Simulation summary

formula; space group; system; method; mean outward relaxation of the nearest neighbours around the defect [Å]; maximum host-atom displacement Δr_max [Å]
triclinic magnesium cadmium zinc sulfide (MgCd₃Zn₂S₆); P1, no. 1; neutral missing Cd atom (site 3 of 3), 24-atom cell; PBE; -0.040; 0.152